We ran DFT-r2SCAN on polar o-Hf₀.₅Zr₀.₅O₂ with 6.25% of the cations replaced by Ca and 3.12% of the O sites left vacant as compensation ((111) film at -2% biaxial strain, one quasi-random Hf15Zr15Ca2O62 cell, single domain, axis 1 the long one and 3 along the polarization as counted from fluorite) (remark: not checked against measurements) and found that its substrate-clamped piezoelectric constant d33,f in the out-of-plane direction is -5.83 pm/V. We ran DFT (LDA) on wurtzite AlN with Zr on 6.25% of the cation sites and compensating vacancies on 2.08% of the cation sites ((0001) film at -3% biaxial strain, one quasi-random Al44Zr3N48 cell, single domain) (remark: the same calculation in r2SCAN+rVV10 missed its lab check) and found that its substrate-clamped piezoelectric constant d33,f in the out-of-plane direction is 6.43 pm/V. When wurtzite GaN co-doped with Ca (8.33% of cation sites) and Zr (8.33% of cation sites) ((0001) film at -2% biaxial strain, one quasi-random Ga40Ca4Zr4N48 cell, single domain) is calculated with DFT-PBEsol (remark: the same calculation in r2SCAN+rVV10 missed its lab check), the substrate-clamped piezoelectric constant d33,f in the out-of-plane direction is 2.30 pm/V. When polar o-ZrO₂ co-doped on the cation sublattice with La (6.25%) and Nb (6.25%) ((001) film at +2% biaxial strain, one quasi-random Zr28La2Nb2O64 cell, single domain, axis 1 the long one and 3 along the polarization as counted from fluorite) is calculated with DFT-PBEsol (remark: not checked against measurements), the substrate-clamped piezoelectric constant d33,f in the out-of-plane direction is -7.98 pm/V. We ran DFT-PBEsol on Al,Si-codoped polar orthorhombic (Pca2_1) HfO₂ with Al on 6.25% and Si on 3.12% of the cation sites and compensating vacancies on 1.56% of the O sites (stress-free, one quasi-random Hf29Al2SiO63 cell, single domain, axis 1 the long one and 3 along the polarization as counted from fluorite) (remark: not checked against measurements) and found that its effective d33,f of a film clamped by its substrate, along c is -4.54 pm/V. When polar o-ZrO₂ with 12.5% of the cations replaced by Ti ((001) film at -2% biaxial strain, one quasi-random Zr28Ti4O64 cell, single domain, axis 1 the long one and 3 along the polarization as counted from fluorite) is calculated with r²SCAN+rVV10 (remark: not checked against measurements), the substrate-clamped piezoelectric constant d33,f in the out-of-plane direction is -2.98 pm/V. We ran DFT (LDA) on wz-ZnO with a cation-site Be concentration of 25% ((0001) film at -1% biaxial strain, one quasi-random Zn36Be12O48 cell, single domain) (remark: the same calculation in r2SCAN+rVV10 missed its lab check) and found that its substrate-clamped piezoelectric constant d33,f in the out-of-plane direction is 3.49 pm/V. When wurtzite Al0.75Sc0.25N with La on 8.33% of the cation sites ((0001) film at +3% biaxial strain, one quasi-random Al32Sc12La4N48 cell, single domain) is calculated with r²SCAN+rVV10 (remark: this method missed its lab check), the substrate-clamped piezoelectric constant d33,f in the out-of-plane direction is 17.59 pm/V. We ran DFT-r2SCAN on wurtzite AlN with Ca on 16.7% of the cation sites and Si on 16.7% of the cation sites ((0001) film at 0% biaxial strain, one quasi-random Al32Ca8Si8N48 cell, single domain) (remark: the same calculation in r2SCAN+rVV10 missed its lab check) and found that its substrate-clamped piezoelectric constant d33,f in the out-of-plane direction is 2.95 pm/V. We ran r²SCAN+rVV10 on wurtzite AlN co-doped with Zn (16.7% of cation sites) and Ti (16.7% of cation sites) ((0001) film at -3% biaxial strain, one quasi-random Al32Zn8Ti8N48 cell, single domain) (remark: this method missed its lab check) and found that its substrate-clamped piezoelectric constant d33,f in the out-of-plane direction is 2.29 pm/V. We ran DFT-PBEsol on wurtzite Al₀.₇₅Sc₀.₂₅N doped with O (6.25% of anion sites), charge-compensated by cation vacancies (2.08% of cation sites) ((0001) film at -1% biaxial strain, one quasi-random Al35Sc12N45O3 cell, single domain) (remark: the same calculation in r2SCAN+rVV10 missed its lab check) and found that its substrate-clamped piezoelectric constant d33,f in the out-of-plane direction is 7.51 pm/V. When polar o-ZrO₂ co-doped on the cation sublattice with Y (6.25%) and Ta (6.25%) ((001) film at +2% biaxial strain, one quasi-random Zr28Y2Ta2O64 cell, single domain, axis 1 the long one and 3 along the polarization as counted from fluorite) is calculated with DFT-PBEsol (remark: not checked against measurements), the substrate-clamped piezoelectric constant d33,f in the out-of-plane direction is -6.96 pm/V.